Relaxed structures from a DFT study of the reaction SiH2I2* → SiH2I* + I* on Si-terminated Mo3Si(110) precovered with 8.9 Cl per nm²

They can include metastable forms and reference structures, such as a clean host or a free molecule. Learned potentials proposed many of the starting structures, and made any amorphous part.

A slab (Cl12Mo48Si24), relaxed in rev-vdW-DF2 with the first 32 atoms held:
84
Lattice="11.9807 0 0 -3.9936 11.2955 0 0 0 27.5" pbc="T T F"
Si 5.99 0 6
Si 9.984 1.412 6
Si 1.997 2.824 6
Si 5.99 4.236 6
Si -1.997 5.648 6
Si 1.997 7.06 6
Si 5.99 8.472 6
Si -1.997 9.884 6
Mo 0.499 0.706 6.865
Mo 3.494 0.706 6.865
Mo -0.499 3.53 6.865
Mo 8.486 3.53 6.865
Mo 4.493 6.354 6.865
Mo 7.488 6.354 6.865
Mo 0.499 9.178 6.865
Mo 3.494 9.178 6.865
Mo 7.987 0.706 7.729
Mo 5.99 2.118 7.729
Mo 3.994 3.53 7.729
Mo 1.997 4.942 7.729
Mo 0 6.354 7.729
Mo -1.997 7.766 7.729
Mo 7.987 9.178 7.729
Mo 5.99 10.589 7.729
Mo 1.498 2.118 8.594
Mo 10.483 2.118 8.594
Mo 6.489 4.942 8.594
Mo 9.485 4.942 8.594
Mo 2.496 7.766 8.594
Mo 5.491 7.766 8.594
Mo -1.498 10.589 8.594
Mo 1.498 10.589 8.594
Si 4.021 1.45 9.421
Si 0.014 4.245 9.411
Si 4.022 5.623 9.419
Si -0.022 8.465 9.444
Si 4.021 9.896 9.428
Si 7.964 11.283 9.419
Si 7.973 2.859 9.457
Si 7.979 7.056 9.453
Mo 6.537 0.778 10.284
Mo 2.575 3.595 10.325
Mo 1.457 6.277 10.29
Mo -1.471 6.44 10.335
Mo 9.426 0.663 10.388
Mo -2.577 9.128 10.365
Mo 6.538 9.251 10.397
Mo 5.463 3.468 10.486
Mo 1.966 0.697 11.057
Mo -0.014 2.123 11.057
Mo 9.993 3.588 11.103
Mo 5.991 6.36 11.128
Mo 3.983 7.737 11.098
Mo 2.022 9.181 11.085
Mo 0.022 10.581 11.091
Mo 8.049 4.974 11.175
Mo 0.434 4.823 12.002
Mo 7.602 2.149 12.091
Mo 3.56 5.116 12.064
Mo -0.391 7.897 12.088
Mo 4.415 10.456 12.082
Mo 7.483 10.817 12.119
Mo 4.248 1.721 12.212
Mo 8.367 7.69 12.177
Si 1.94 2.782 12.637
Si 2.091 11.266 12.642
Si 1.985 7.006 12.698
Si -1.883 9.835 12.689
Si 10.061 1.712 12.808
Si -1.81 5.692 12.841
Si 5.826 8.316 12.828
Si 5.716 3.749 13.001
Cl 6.998 5.484 13.401
Cl 5.931 10.415 14.066
Cl -2.83 11.014 14.243
Cl 1.075 3.703 14.394
Cl 4.238 4.597 14.447
Cl 7.14 2.701 14.52
Cl 0.902 7.786 14.455
Cl 8.409 8.004 14.541
Cl 4.117 1.362 14.573
Cl 5.064 7.667 14.72
Cl 10.317 1.978 14.875
Cl 9.997 5.28 14.888
